Calculated properties

At the r2SCAN+rVV10 level, the band of the Hf-Cl stretch of Cl bonded to Hf (2 modes per cell) at the reacting site after the step O-HfCl3* + tBuOH → O-HfCl2(OtBu)* + HCl (earlier: HfCl4 binds at O-H and loses Cl as HCl) on (101)-oriented alpha-cristobalite SiO₂ with 4.9 Q3 Si-OH surface sites per nm² (1.6 nm² supercell) (remark: the product may have lower forms; less sure, as it couples to atoms that were held) shows a contrib. of named motion to band of 52 %.